Calculated properties

r2SCAN gives TlTaBr5Cl3 (P1) an energy of formation of -1.0 eV/atom.

r2SCAN predicts that Y2Au2In (P4/mbm) has an energy of formation of -0.9 eV/atom.

r2SCAN gives Tc2Al3 (P-3m1) an energy of formation of -0.2 eV/atom.

r2SCAN+rVV10 gives SiN (P63/mmc) an energy of formation of -0.9 eV/atom.